Calculated properties

formula; space group; system; theory; remark; result
magnesium tin antimonide Mg14SnSb; Amm2, no. 38; neutral Sn-on-Mg antisite (site 1 of 7), 32-atom cell; DFT-LDA; doubtful; density of states within about 0.4 eV of the Fermi level 0.404 states/eV per atom
potassium iron selenide KFeSe2; C2, no. 5; neutral missing Se atom, 32-atom cell, from the pure elements; DFT (PBE); doubtful: it includes the strain energy of another functional's geometry; formation energy 2.17 eV
ordered Si0.5Sn0.25Ge0.25; P31m, no. 157; -; DFT (PBEsol); -; volume 23.9 Å³/atom
K2AgBi; Cmcm; Ge substituting for Bi, 12.5% Ge; DFT (PBE); -; "lattice constant a 10.67 Å; lattice constant b 8.491 Å; lattice constant c 6.468 Å; mean distance from the doped site to its 2 nearest neighbours 2.579 Å; change in volume per atom -1.121 %"
niobium vanadium nitride Nb2VN3; P-6m2, no. 187; -; WC; -; density of states within about 0.4 eV of the Fermi level 0.210 states/eV per atom
MgZr intermetallic; R-3m, no. 166; (11-20)-oriented surface, 6.1 Å film; optB88-vdW; -; density of states within about 0.2 eV of the Fermi level 1.153 states/eV per atom
scandium aluminum nitride Sc2AlN3; P-3m1, no. 164; -; PBE0; -; "calculated widest gap near the Fermi level 2.143 eV; calculated gap between filled and empty levels 2.143 eV"
Hf3Nb5N8; Pmm2; O substituting for N (site 2 of 4), 1 in 16; DFT (PBEsol); -; substitution energy -1.06 eV